Computed values

- C (Fd-3m), O_C–O_C center, lowest-energy configuration for each charge state: r²SCAN relaxation volume in charge state +1 with the Fermi level at the valence band maximum 4.5 Å³, defect relaxation volume in charge state +1 at E_F = E_CBM 5.3 Å³, biaxial strain coefficient of the defect formation energy ((001) plane, tensile positive), lowest value over all orientations, charge state +1, Fermi energy at the valence-band edge -292 meV/%, biaxial strain coefficient of the defect formation energy ((001) plane, tensile positive), highest value over all orientations, charge state +1, Fermi energy at the valence-band edge -89 meV/%, dE_f/dε for uniaxial stress ∥ [110] (ε > 0 in tension, q = +1, E_F = E_VBM, min. over orientations) -167 meV/%, max. dE_f/dε over orientations (uniaxial stress ∥ [110], tensile ε > 0, q = +1, E_F = E_VBM) 77 meV/%
- GaAs, W_i, lowest-energy configuration for each charge state: DD-r²SCAN defect relaxation volume for q = 0 7.5 Å³, dE_f/dε for biaxial strain in the (001) plane, tension positive, q = 0 -40 meV/%, strain derivative of the defect formation energy under uniaxial tension along [110], charge state 0 -20 meV/%
- B20 CoSi (P213), Mo on Co's site: GGA-PBEsol (remark: not checked against measurements) relaxation volume 9.8 Å³, solute local moment 0.0 μB, defect-induced magnetic moment change ΔM 0.0 μB, formation energy sensitivity to equibiaxial tensile strain in the (001) plane, ∂E_form/∂ε -180 meV/%, slope of defect formation energy vs. axial tensile strain, uniaxial stress in the [100] direction -65 meV/%
- diamond cubic Si (Fd-3m), N on Si's site next to N on Si's site, in its lowest form at each charge: DD-r²SCAN defect relaxation volume for q = 0 -39.7 Å³, dE_f/dε for biaxial strain in the (001) plane, tension positive, q = 0 310 meV/%, strain derivative of the defect formation energy for uniaxial stress along [110] (tensile strain positive), charge state 0, minimum over defect orientations 28 meV/%, maximum ∂E_form/∂ε over orientations, uniaxial tension along [110] with lateral relaxation, charge state 0 263 meV/%
- InGaZnO4 (P2/m), Fe_Ga, ordered cation sublattice, most stable configuration taken separately for each charge state: DD-r²SCAN (remark: not checked against measurements) defect relaxation volume for q = 0 1.6 Å³
- baddeleyite-type HfO2, Br_O, lowest-energy configuration for each charge state: HSE (remark: not checked against measurements) relaxation volume in charge state +3 with the Fermi level at the valence band maximum 12.4 Å³, defect relaxation volume in charge state +3 at E_F = E_CBM 12.6 Å³, dE_f/dε_∥ ((001) biaxial strain, tension positive, charge state +3, E_F = E_VBM) -203 meV/%, formation energy change per unit tensile strain under [100] uniaxial stress, q = +3, E_F at the valence band maximum -23 meV/%
- Ir (Fm-3m), Va_Ir: r²SCAN relaxation volume in a 216-site supercell -5.6 Å³, shortest vacancy–Ir distance 2.68 Å
- alpha-Al2O3 (R-3c), bismuth-on-aluminum substitution, in its lowest form at each charge: r²SCAN (remark: not checked against measurements) defect relaxation volume for q = 0 17.1 Å³, dE_f/dε for biaxial strain in the (001) plane, tension positive, q = 0 -553 meV/%, strain derivative of the defect formation energy under uniaxial tension along [100], charge state 0 -195 meV/%
- CuAl (C2/m), W_Al, Al 4i site having Cu as its 1NN at 2.43 Å, cell setting with β = 125°: r²SCAN relaxation volume in a 240-site supercell 1.4 Å³, shortest defect–Cu distance 2.55 Å, distance of the W defect atom from the centre of its site 0.12 Å, Q_Bader(W), defect atom -0.56 e
- zinc-blende SiGe (F-43m), Cu_i, ordered alloy, lowest-energy configuration for each charge state: r²SCAN (remark: not checked against measurements) relaxation volume in charge state +1 with the Fermi level at the valence band maximum 7.4 Å³, defect relaxation volume in charge state +1 at E_F = E_CBM 4.6 Å³, dE_f/dε_∥ ((001) biaxial strain, tension positive, charge state +1, E_F = E_VBM) -51 meV/%, formation energy change per unit tensile strain under [110] uniaxial stress, q = +1, E_F at the valence band maximum -24 meV/%
- L12 Al3Sc (Pm-3m), Mo_Al: GGA-PBEsol (remark: not checked against measurements) relaxation volume 2.1 Å³, minimum dE_f/dε over defect orientations for biaxial tensile strain in the (001) plane -39 meV/%, maximum dE_f/dε over defect orientations for biaxial tensile strain in the (001) plane 21 meV/%, rate of change of the formation energy with uniaxial-stress tensile strain along [100], lowest value over orientations -41 meV/%, strain derivative of the defect formation energy for uniaxial stress along [100] (tensile strain positive), maximum over defect orientations 9 meV/%
- TiSi2 (Fddd), O_i, ground-state configuration, O adjacent to 2 Si and 1 Ti: r²SCAN (remark: rough, from a coarse k-mesh) relaxation volume 9.2 Å³
- CuAl2 (I4/mcm), Ge on Al's site: r²SCAN relaxation volume in a 192-site supercell 1.6 Å³, shortest defect–Cu distance 2.57 Å, distance of the Ge defect atom from the centre of its site 0.06 Å, Q_Bader(Ge), defect atom -0.66 e
- Pt2Al3 (P-3m1), Va_Al, Al site, Wyckoff position 2d: r²SCAN relaxation volume in a 180-site supercell -2.7 Å³, shortest vacancy–Pt distance 2.63 Å
- zinc-blende InP (F-43m), interstitial O, in the lowest form on its migration path: HSE (remark: the same calculation in r2SCAN missed its lab check) defect relaxation volume for q = 0 14.3 Å³
- Ge, Mn_i, lowest-energy configuration for each charge state: HSE relaxation volume in charge state +2 with the Fermi level at the valence band maximum 17.0 Å³, defect relaxation volume in charge state +2 at E_F = E_CBM 33.2 Å³, dE_f/dε_∥ ((001) biaxial strain, tension positive, charge state +2, E_F = E_VBM) -100 meV/%, formation energy change per unit tensile strain under [110] uniaxial stress, q = +2, E_F at the valence band maximum -49 meV/%
- β-Si3N4 (P63/m), P on Si's site next to P on Si's site, in its lowest form at each charge: HSE (remark: the pair may not be bound; not checked against measurements) relaxation volume in charge state +2 with the Fermi level at the valence band maximum -5.8 Å³, defect relaxation volume in charge state +2 at E_F = E_CBM -1.4 Å³, dE_f/dε_∥ ((001) biaxial strain, tension positive, charge state +2, E_F = E_VBM) 112 meV/%, dE_f/dε for uniaxial stress ∥ [100] (ε > 0 in tension, q = +2, E_F = E_VBM, min. over orientations) 22 meV/%, max. dE_f/dε over orientations (uniaxial stress ∥ [100], tensile ε > 0, q = +2, E_F = E_VBM) 41 meV/%
- anatase (TiO2), Cr_Ti, lowest-energy configuration for each charge state: HSE (remark: not checked against measurements) defect relaxation volume for q = 0 -2.1 Å³
- hcp Ti, Ta_Ti: r²SCAN (remark: the same calculation in PBEsol missed its lab check) relaxation volume 1.1 Å³, formation energy sensitivity to equibiaxial tensile strain in the (001) plane, ∂E_form/∂ε 5 meV/%, slope of defect formation energy vs. axial tensile strain, uniaxial stress in the [100] direction 2 meV/%
- B31 NiSi, Sn_Ni–Va_Ni center, minimum-energy geometry along the jump path: r²SCAN (remark: a rival form or path lies close; not checked against measurements) relaxation volume 9.8 Å³
- monoclinic ZrO2, Si_Zr–F_i center, lowest-energy configuration for each charge state: HSE (remark: not checked against measurements) relaxation volume in charge state -1 with the Fermi level at the valence band maximum 14.6 Å³, defect relaxation volume in charge state -1 at E_F = E_CBM 15.1 Å³, dE_f/dε_∥ ((001) biaxial strain, tension positive, charge state -1, E_F = E_VBM) -166 meV/%, formation energy change per unit tensile strain under [100] uniaxial stress, q = -1, E_F at the valence band maximum -115 meV/%
- CsCl-type NiAl, vanadium dopant on a Ni site: r²SCAN (remark: not checked against measurements) relaxation volume 6.6 Å³, solute local moment 2.0 μB, defect-induced magnetic moment change ΔM 2.9 μB, formation energy sensitivity to equibiaxial tensile strain in the (001) plane, ∂E_form/∂ε -53 meV/%, slope of defect formation energy vs. axial tensile strain, uniaxial stress in the [100] direction -16 meV/%
- Au, F_i, minimum-energy geometry along the jump path: r²SCAN (remark: the same calculation in PBEsol missed its lab check) relaxation volume 18.6 Å³
- RhSi (Pnma), P_Si: r²SCAN relaxation volume in a 192-site supercell -0.2 Å³, shortest defect–Rh distance 2.36 Å, Q_Bader(P), defect atom -0.12 e
- wurtzite AlN (P63mc), interstitial P, in the lowest form on its migration path: r²SCAN (remark: not checked against measurements) relaxation volume in charge state -1 with the Fermi level at the valence band maximum 21.9 Å³, defect relaxation volume in charge state -1 at E_F = E_CBM 15.2 Å³
- 4H-SiC, C_i, lowest-energy configuration for each charge state: r²SCAN (remark: not checked against measurements) relaxation volume in charge state +1 with the Fermi level at the valence band maximum 12.0 Å³, defect relaxation volume in charge state +1 at E_F = E_CBM 12.4 Å³, dE_f/dε_∥ ((001) biaxial strain, tension positive, charge state +1, E_F = E_VBM) -357 meV/%, dE_f/dε for uniaxial stress ∥ [100] (ε > 0 in tension, q = +1, E_F = E_VBM, min. over orientations) -217 meV/%, max. dE_f/dε over orientations (uniaxial stress ∥ [100], tensile ε > 0, q = +1, E_F = E_VBM) -76 meV/%
- NiSi2 (Fm-3m), B_Ni: r²SCAN (remark: the real crystal may never be dilute in its defects) relaxation volume in a 192-site supercell -0.7 Å³, shortest defect–Si distance 2.29 Å, Q_Bader(B), defect atom -1.00 e
- cassiterite (SnO2), Si_Sn, lowest-energy configuration for each charge state: DD-r²SCAN (remark: not checked against measurements) relaxation volume in charge state +1 with the Fermi level at the valence band maximum -11.2 Å³, defect relaxation volume in charge state +1 at E_F = E_CBM -2.6 Å³
- Cu3Al (Pmmn), Cu_Al, in the setting with a < b: r²SCAN relaxation volume in a 128-site supercell -2.4 Å³, Q_Bader(Cu), antisite 0.01 e
- theta-TaN, Ir_Ta: GGA-PBEsol (remark: not checked against measurements) relaxation volume 1.1 Å³, formation energy sensitivity to equibiaxial tensile strain in the (001) plane, ∂E_form/∂ε -34 meV/%, slope of defect formation energy vs. axial tensile strain, uniaxial stress in the [100] direction -12 meV/%
- GaP, Si_i, minimum-energy geometry along the jump path: r²SCAN (remark: a rival form or path lies close; not checked against measurements) defect relaxation volume for q = 0 24.5 Å³
- Mo (Im-3m), La_Mo: r²SCAN relaxation volume in a 216-site supercell 9.2 Å³, shortest defect–Mo distance 2.79 Å, Q_Bader(La), defect atom 0.42 e